Computed values

Task: estimate the HSE06 on r2SCAN geometries result for an O atom (bonded to 3 In and 1 Zn at 2.08 to 2.15 Å) in amorphous InGaZnO_x (In/Ga/Zn molar ratio 5/1/3) (defect-free, quenched sample 4) (remark: such values missed their lab check; a learned potential made the glass).
Answer: ¹⁷O C_Q 1.86 MHz

Q: What does HSE06 on r2SCAN geometries give for an O atom (bonded to 2 In and 2 Zn; 1.71 Å from the defect) at an O vacancy (charge +2; the missing O was bonded to 3 In and 1 Zn; nearest metals In at 1.8 Å, Zn at 2.2 Å, In at 2.4 Å, In at 2.6 Å and Zn at 3.3 Å) in a-InGaZnO4 (cooling rate 270 K/ps) (remark: such values missed their lab check; a learned potential made the glass; includes a lasting rearrangement of the glass)?
A: The ¹⁷O C_Q is 3.29 MHz.

Q: What does LAK on r2SCAN geometries give for an O atom (bonded to 1 Ga and 2 Zn; 2.82 Å from the defect) at an O vacancy holding two H (charge 0; as two H on metals; the missing O was bonded to 2 In and 2 Zn; nearest metals Zn at 2.1 Å, Zn at 2.2 Å, In at 2.2 Å, In at 2.5 Å and Zn at 3.5 Å) in amorphous InGaZnO_x (In/Ga/Zn molar ratio 1/1/2) (remark: such values missed their lab check; a learned potential made the glass)?
A: The ¹⁷O C_Q is 4.01 MHz.

Q: What does LAK on r2SCAN geometries give for an O atom (bonded to 3 In and 1 Ga at 1.90 to 2.41 Å) in amorphous InGaZnO_x (In/Ga/Zn molar ratio 5/1/6) (defect-free, quenched sample 3) (remark: such values missed their lab check; a learned potential made the glass)?
A: The ¹⁷O C_Q is 2.56 MHz.

Task: estimate the r²SCAN result for an O atom (bonded to 4 Zn; 3.17 Å from the defect) at interstitial H (charge +1; as a hydroxyl; nearest metals Zn at 2.3 Å, Ga at 2.4 Å, Ga at 2.8 Å, Zn at 3.0 Å and Zn at 3.1 Å) in amorphous Ga-Zn oxide (Ga:Zn = 1:2) (remark: such values missed their lab check; a learned potential made the glass; includes a lasting rearrangement of the glass).
Answer: ¹⁷O C_Q -1.52 MHz and asymmetry parameter η of the electric field gradient tensor 0.83

Task: estimate the r²SCAN result for an O atom (bonded to 2 In and 2 Zn; 3.03 Å from the defect) at an O vacancy holding one H (charge +1; as H on metal; the missing O was bonded to 1 In and 3 Zn; nearest metals Zn at 2.0 Å, Zn at 2.0 Å, In at 2.4 Å, Zn at 2.4 Å and Zn at 3.2 Å) in amorphous InZnO_x (In/Zn = 1/3) (remark: such values missed their lab check; a learned potential made the glass; the sign means little, as η is near 1).
Answer: ¹⁷O C_Q 3.40 MHz and asymmetry parameter η of the electric field gradient tensor 0.93

Q: What does HSE06 on r2SCAN geometries give for an O atom (bonded to 2 Ga and 1 Zn; 3.17 Å from the defect) at an O vacancy (charge 0; the missing O was bonded to 2 Ga and 2 Zn; nearest metals Ga at 1.4 Å, Ga at 1.6 Å, Zn at 2.1 Å, Zn at 2.6 Å and Ga at 3.4 Å) in amorphous GaZnO_x (Ga/Zn = 2/1) (remark: such values missed their lab check; a learned potential made the glass)?
A: The ¹⁷O C_Q is 5.40 MHz.

Q: What does HSE06 on r2SCAN geometries give for an O atom (bonded to 3 Ga; 2.41 Å from the defect) at an O vacancy holding two H (charge +2; as one H on metal and a hydroxyl; the missing O was bonded to 4 Ga; nearest metals Ga at 1.8 Å, Ga at 2.1 Å, Ga at 2.2 Å, Ga at 2.4 Å and Ga at 3.3 Å) in glassy Ga2O3 (remark: such values missed their lab check; a learned potential made the glass)?
A: The ¹⁷O C_Q is 5.57 MHz.

Task: estimate the HSE06 on r2SCAN geometries result for an O atom (bonded to 3 In and 1 Ga; 2.60 Å from the defect) at interstitial H (charge +1; as a hydroxyl; nearest metals Ga at 2.4 Å, In at 2.5 Å, Ga at 2.5 Å, In at 2.6 Å and In at 3.3 Å) in amorphous InGaO_x (In/Ga = 3/1) (remark: such values missed their lab check; a learned potential made the glass).
Answer: ¹⁷O C_Q 2.30 MHz

Task: estimate the r²SCAN result for an O atom (bonded to 4 In at 2.10 to 2.29 Å) in glassy In2O3 (defect-free, quenched sample 4) (remark: such values missed their lab check; a learned potential made the glass).
Answer: ¹⁷O C_Q 2.32 MHz and asymmetry parameter η of the electric field gradient tensor 0.70

Q: What does HSE06 on r2SCAN geometries give for an O atom (bonded to 1 Ga and 2 Zn; 1.73 Å from the defect) at interstitial H (charge +1; as a hydroxyl; nearest metals Zn at 2.4 Å, Zn at 2.5 Å, Ga at 2.6 Å, In at 2.7 Å and In at 2.8 Å) in amorphous InGaZnO_x (In/Ga/Zn molar ratio 4/2/3) (remark: such values missed their lab check; a learned potential made the glass)?
A: The ¹⁷O C_Q is 4.95 MHz.

Q: What does r²SCAN give for an O atom (bonded to 2 Ga and 1 Zn at 1.82 to 1.98 Å) in amorphous In-Ga-Zn oxide (In:Ga:Zn = 2:1:2) (defect-free, quenched sample 2) (remark: such values missed their lab check; a learned potential made the glass)?
A: The ¹⁷O C_Q is 4.73 MHz and the asymmetry parameter η of the electric field gradient tensor is 0.58.

Task: estimate the r²SCAN result for an O atom (bonded to 1 In, 1 Ga and 1 Zn at 1.84 to 2.13 Å) in amorphous InGaZnO_x (In/Ga/Zn molar ratio 1/1/4) (defect-free, quenched sample 4) (remark: such values missed their lab check; a learned potential made the glass).
Answer: ¹⁷O C_Q 5.22 MHz and asymmetry parameter η of the electric field gradient tensor 0.46

Q: What does r²SCAN give for an O atom (bonded to 1 In and 2 Ga; 2.87 Å from the defect) at an O vacancy holding one H (charge -1; as H on metal; the missing O was bonded to 3 In and 1 Ga; nearest metals In at 2.0 Å, Ga at 2.1 Å, In at 2.2 Å, In at 2.4 Å and Ga at 3.2 Å) in amorphous InGaO_x (In/Ga = 1/1) (remark: such values missed their lab check; a learned potential made the glass; it may ionize in a larger cell; metals trap two of the electrons, and in HSE06 such forms are almost never as stable as charge +1)?
A: The ¹⁷O C_Q is 4.00 MHz and the asymmetry parameter η of the electric field gradient tensor is 0.53.

Q: What does HSE06 on r2SCAN geometries give for an O atom (bonded to 1 In, 1 Ga and 2 Zn; 3.51 Å from the defect) at interstitial H (charge +1; as a hydroxyl; nearest metals Zn at 2.3 Å, Zn at 2.4 Å, In at 2.6 Å, In at 2.6 Å and In at 2.8 Å) in amorphous InGaZnO_x (In/Ga/Zn molar ratio 3/1/2) (remark: such values missed their lab check; a learned potential made the glass)?
A: The ¹⁷O C_Q is -2.52 MHz.

Q: What does LAK on r2SCAN geometries give for an O atom (bonded to 1 In and 2 Zn; 3.95 Å from the defect) at interstitial H (charge -1; as a hydroxyl; nearest metals Zn at 2.7 Å, In at 2.7 Å, In at 2.8 Å, Zn at 2.8 Å and In at 3.0 Å) in amorphous InZnO_x (In/Zn = 1/1) (remark: such values missed their lab check; a learned potential made the glass; it may ionize in a larger cell; metals trap two of the electrons, and in HSE06 such forms are almost never as stable as charge +1; includes a lasting rearrangement of the glass)?
A: The ¹⁷O C_Q is 3.11 MHz.

Q: What does HSE06 on r2SCAN geometries give for an O atom (bonded to 4 In and 1 Zn at 2.03 to 2.58 Å) in amorphous In-Zn oxide (In:Zn = 5:1) (defect-free, quenched sample 2) (remark: such values missed their lab check; a learned potential made the glass)?
A: The ¹⁷O C_Q is -0.88 MHz.

Q: What does LAK on r2SCAN geometries give for an O atom (bonded to 3 In and 1 Zn; to 2 In and 1 Zn without the defect; 2.90 Å from the defect) at an O vacancy (charge 0; the missing O was bonded to 2 In and 2 Zn; nearest metals In at 2.0 Å, Zn at 2.0 Å, Zn at 2.1 Å, In at 2.4 Å and Zn at 3.4 Å) in amorphous InZnO_x (In/Zn = 1/2) (remark: such values missed their lab check; a learned potential made the glass; it may ionize in a larger cell)?
A: The ¹⁷O C_Q is 3.34 MHz.

Task: estimate the HSE06 on r2SCAN geometries result for an O atom (bonded to 2 In and 1 Ga at 1.85 to 2.24 Å) in amorphous In-Ga-Zn oxide (In:Ga:Zn = 2:1:3) (defect-free, quenched sample 2) (remark: such values missed their lab check; a learned potential made the glass).
Answer: ¹⁷O C_Q 4.98 MHz

Task: estimate the LAK on r2SCAN geometries result for an O atom (bonded to 2 Ga and 1 Zn; 3.25 Å from the defect) at interstitial H (charge +1; as a hydroxyl; nearest metals In at 2.6 Å, In at 2.6 Å, In at 3.0 Å, Ga at 3.2 Å and In at 3.8 Å) in amorphous InGaZnO_x (In/Ga/Zn molar ratio 3/1/1) (remark: such values missed their lab check; a learned potential made the glass).
Answer: ¹⁷O C_Q 3.19 MHz

Q: What does r2SCAN with semicore states give for an O atom (bonded to 1 In and 2 Ga at 1.82 to 2.13 Å) in amorphous InGaZnO_x (In/Ga/Zn molar ratio 1/3/6) (defect-free, quenched sample 4) (remark: such values missed their lab check; a learned potential made the glass)?
A: The ¹⁷O C_Q is 4.79 MHz.

Task: estimate the HSE06 on r2SCAN geometries result for an O atom (bonded to 2 In and 1 Zn at 1.97 to 2.15 Å) in amorphous InGaZnO_x (In/Ga/Zn molar ratio 2/2/1) (defect-free, quenched sample 3) (remark: such values missed their lab check; a learned potential made the glass).
Answer: ¹⁷O C_Q 4.34 MHz

Task: estimate the r²SCAN result for an O atom (bonded to 2 Ga and 1 Zn; to 1 In, 2 Ga and 1 Zn without the defect; 2.36 Å from the defect) at an O vacancy holding two H (charge 0; as two H on metals; the missing O was bonded to 2 In, 1 Ga and 1 Zn; nearest metals In at 1.6 Å, Ga at 1.8 Å, Zn at 2.7 Å, In at 3.3 Å and Ga at 3.8 Å) in amorphous InGaZnO_x (In/Ga/Zn molar ratio 1/3/2) (remark: such values missed their lab check; a learned potential made the glass; the structure isn't a minimum in HSE06; includes a lasting rearrangement of the glass).
Answer: ¹⁷O C_Q 4.46 MHz and asymmetry parameter η of the electric field gradient tensor 0.16

Task: estimate the HSE06 on r2SCAN geometries result for an O atom (bonded to 3 In; 3.15 Å from the defect) at an O vacancy (charge 0; the missing O was bonded to 3 In and 1 Zn; nearest metals Zn at 1.7 Å, In at 1.8 Å, In at 2.2 Å, In at 2.6 Å and Zn at 3.5 Å) in amorphous InGaZnO_x (In/Ga/Zn molar ratio 2/1/1) (remark: such values missed their lab check; a learned potential made the glass).
Answer: ¹⁷O C_Q 5.59 MHz